Computed values

Q: What does r²SCAN+rVV10 give for Sn3Te2Se in P-3m1?
A: The density of states at the Fermi energy is 0.005 per eV per atom.

Task: estimate the r²SCAN result for B2 nitinol.
Answer: Ti 3d projected DOS at the Fermi level (states/eV per Ti atom) 1.49 and Ni 3d projected DOS at the Fermi level (states/eV per Ni atom) 0.69

Q: What does r²SCAN+rVV10 shifted to the HSE06 gap give for C28H26Mn2N4O10 in P-1?
A: The long-wavelength index of refraction is 1.74, the ε∞ is 3.03, the index of refraction at 589 nm is 1.78, the long-wavelength Δn is 0.332, the birefringence Δn at 589 nm is 0.374 and the Abbe number is 23.

Q: What does r²SCAN+rVV10 give for Y8Bi3SbTe4 in R-3m (remark: metallic, and in good metals electrons carry most of the heat)?
A: The Pugh ratio (K/G) is 1.73, the longitudinal wave velocity is 4.07 km s⁻¹, the vt is 2.33 km s⁻¹, the average sound velocity is 2.59 km s⁻¹, the Debye temperature θD is 248 K and the minimum lattice thermal conductivity is 0.50 W/(m·K).